* titanium dioxide (001) surface (No. 62), d$_{slab}$ = 18.1 Å: PBEsol+U EA 3.13 eV [measured: TiO2 (rutile, P42/mnm): electron affinity = 4 eV (single crystal, vacuum-reduced n-type, derived using Au work function 4.9 eV, Au Schottky barrier height)]
* In3PAs2 (P3m1), (11-20) surface, 4.2 Å film: PBE+D3(BJ) EA 3.39 eV
* MoPBr (P63mc), sheet, 1 layer: LDA (remark: doubtful) EA 3.47 eV
* PbSnO$_{2}$ (No. 129), two-dimensional (2D) nanosheet, 1-layer: PBE+D3(BJ) (remark: doubtful) EA 1.78 eV